- Na4Rh3IrSe8 [R-3m]: r²SCAN zz component of the Ir electric-field-gradient tensor in its principal axis system 8.80 ×10²¹ V/m², ηQ(Ir) 0.00, modulus of the iridium nuclear quadrupole coupling e²Qq/h 174 MHz, highest nuclear quadrupole resonance frequency of iridium 86.8 MHz
- CaZnFe(AsO4)2(O2) [P-1]: r²SCAN+U bandgap pressure coefficient αP -10.8 meV/GPa, calculated volumetric deformation potential of the energy gap 0.68 eV, calculated volume deformation potential of the minimum direct band gap 0.73 eV, volume dependence of the magnetic moment, ∂ln m/∂ln V 0.05
- LaAs2P3 [No. 11], electrons as charge carriers: r²SCAN + SOC (remark: The undoped crystal's own electrons and holes change the coefficient by 10 μV/K or more up to 10²⁰ per cm³ at 300 K, up to 10²⁰ at 600 K and up to 10²⁰ at 900 K, and the second set's often at heavier doping and lower temperature too. Those values, of which some even have their sign reversed, hang on the overlap, and on giving electrons and holes the same relaxation time. r2SCAN can close a real gap. HSE06 gives these bands a gap of 0.09 eV) thermopower at 900 K for a doping level of 1e+18 cm⁻³ -7 μV K⁻¹, thermopower at 900 K for a doping level of 1e+19 cm⁻³ -11 μV K⁻¹
- Sr4ZnIn [No. 123]: r²SCAN plasma frequency ωp 3.21 eV, root-mean-square Fermi velocity 5.64 ×10⁵ m/s, resistivity–mean free path product (ρλ) 29.2 ×10⁻¹⁶ Ω m², minimum plasma frequency 2.45 eV, Drude plasma energy (maximum over directions) 3.53 eV, resistivity scaling figure of merit ρλ for the best axis 22.9 ×10⁻¹⁶ Ω m²
- CaIr2Al2 [P4/mbm]: r²SCAN zz component of the Ir electric-field-gradient tensor in its principal axis system -27.0 ×10²¹ V/m², ηQ(Ir) 0.99
- Ti3Pt4Sb4 [No. 121]: HSE06 + SOC intrinsic carrier concentration ni at T = 600 K 4.8e+14 per cm³
- Ca2TiIrO6 [P21/c]: r²SCAN magnitude of the spin contribution to the iridium magnetic moment in the presence of SOC 0.10 μB, net spin magnetic moment including spin–orbit interaction 0.03 μB per formula unit
- AgIr2O6 [No. 162], 193Ir Mössbauer parameters: r²SCAN nuclear quadrupole splitting of Ir -0.75 mm/s, zz component of the Ir electric-field-gradient tensor in its principal axis system -4.27 ×10²¹ V/m², ηQ(Ir) 0.92
- Li3Mg2IrO6 [No. 12]: r²SCAN zz component of the Ir electric-field-gradient tensor in its principal axis system 23.1 ×10²¹ V/m², ηQ(Ir) 0.01
- Ge5Te4Se [I4/mmm]: HSE06 + SOC relaxation-time-normalized electrical conductivity of the undoped crystal parallel to the c axis at 900 K 4.1 ×10¹⁸ per Ω m s
- Sc4FeRh3 [No. 139]: r²SCAN atomic volume 16.6 Å³/atom
- Ca2Rh3IrP4 [No. 115]: r²SCAN modulus of the iridium nuclear quadrupole coupling e²Qq/h 91.3 MHz, highest nuclear quadrupole resonance frequency of iridium 45.6 MHz
- Mn2ZnIn [P4/mmm]: r²SCAN + SOC Mn orbital moment for magnetization along the c axis 0.009 μB, orbital moment of Mn for a-axis magnetisation 0.009 μB
- Hf4VSn3 [No. 140]: r²SCAN + SOC magnetocrystalline anisotropy constant 1.06 MJ/m³, MAE 1.1 meV per magnetic atom
- Ta2CrB6 [No. 191]: r²SCAN + SOC magnetocrystalline anisotropy constant -0.38 MJ/m³, MAE -0.19 meV per magnetic atom
- W2MoTe6 [No. 187]: r²SCAN + SOC magnitude of the valence-band spin splitting 550 meV
- tetragonal ZrO2, titanium in an interstitial position (Ti_i), in the growth that favours it most: r²SCAN with HSE06 band edges (remark: further charges may be stable) ΔEf(q = +1) with the Fermi energy at the VBM -1.68 eV, ΔEf(q = 0) with the Fermi energy at the VBM 2.56 eV
- Sr8CuIn2 [No. 12]: r²SCAN ρλ figure of merit along the worst transport axis 109 ×10⁻¹⁶ Ω m²
- Sc4MnZn3 [No. 123]: r²SCAN + SOC magnetocrystalline anisotropy constant -0.063 MJ/m³, MAE -0.059 meV per magnetic atom
- Ti5Mn4Sn [No. 123]: r²SCAN + SOC magnetocrystalline anisotropy constant -0.062 MJ/m³, MAE -0.015 meV per magnetic atom
- icosahedral boron arsenide (B6As), oxygen on the arsenic site (OAs): DD-RSH-CAM trap level Et − Ev (+/0) 0.71 eV, trap depth Ec − Et (+/0) 2.84 eV, trap level Et − Ev (0/−) 2.36 eV, trap depth Ec − Et (0/−) 1.18 eV
- Zn2InGaO5 [No. 194], electrons as charge carriers: HSE06 + SOC thermopower at 300 K for a doping level of 1e+20 cm⁻³ -36 μV K⁻¹
- CuMgInTe3 [Cm], Mn on Mg's site, in the growth that favours it most: r²SCAN+rVV10 with HSE06 band edges defect formation energy with EF halfway between the VBM and CBM 0.03 eV
- Sc2Ir [No. 227]: r²SCAN zz component of the Ir electric-field-gradient tensor in its principal axis system 1.46 ×10²¹ V/m², ηQ(Ir) 0.00, modulus of the iridium nuclear quadrupole coupling e²Qq/h 28.9 MHz, highest nuclear quadrupole resonance frequency of iridium 14.4 MHz
- Zr2At3Cl3 [No. 38]: r²SCAN shifted to the HSE06 gap + SOC refractive index at a wavelength of 589 nm 1.79
- NiRhPd6 [No. 123]: r²SCAN magnetic moment 0.57 μ_B/atom
- BaIrV2O8 [P-3]: r²SCAN magnitude of the spin contribution to the iridium magnetic moment in the presence of SOC 0.03 μB
- CoIr5 [C2/m]: r²SCAN ηQ(Co) 0.13
- hexagonal La2O3 [No. 164], tungsten on the lanthanum site (WLa), in the growth that favours it most: r²SCAN with HSE06 band edges (remark: further charges may be stable) ΔEf(q = +3) with the Fermi energy at the VBM -7.35 eV, ΔEf(q = +2) with the Fermi energy at the VBM -3.95 eV, ΔEf(q = +1) with the Fermi energy at the VBM -0.23 eV, ΔEf(q = 0) with the Fermi energy at the VBM 3.41 eV, ΔEf(q = -1) with the Fermi energy at the VBM 7.66 eV, ΔEf(q = -2) with the Fermi energy at the VBM 12.08 eV
- SrMgAgAu [No. 160]: r²SCAN modulus of the gold nuclear quadrupole coupling e²Qq/h 270 MHz, highest nuclear quadrupole resonance frequency of gold 135 MHz
- La3MgC4 [No. 12]: r²SCAN elastic stiffness constant C55 38.9 GPa, elastic stiffness constant C15 -6.4 GPa, elastic stiffness constant C25 -29.0 GPa, elastic stiffness constant C35 8.8 GPa
- Lu5Ru2O12 [No. 12]: HSE06 maximum absolute site-projected moment within Ru spheres 1.40 μB, maximum absolute site-projected moment within O spheres 0.23 μB